At the r²SCAN molecular dynamics level, the recoil ejection of MgF from the surface of (100) surface of MgO, initially bare, where 2.8 O per nm² are each replaced by 2 F (kick along the outward normal to the group MgF as a whole with ligands that it shared with its neighbours, which has 3 Mg-F and 1 F-Mg bonds to the surface and whose Mg is outermost, 1.41 nm² cell at 0 K, one trajectory after a recoil of 15.66 eV) shows a maximum attractive force on the departing MgF of 4.26 eV/Å, an increase in MgF height at maximum force F_max of 1.40 Å, an ejection angle from the surface normal as the MgF clears the surface of 29 deg, a parallel kinetic energy E_∥ of MgF on clearing the surface of 0.45 eV, an internal kinetic energy E_kin,int of MgF on clearing the surface of 2.49 eV and a kinetic energy of the substrate when the MgF group clears the surface of 1.37 eV.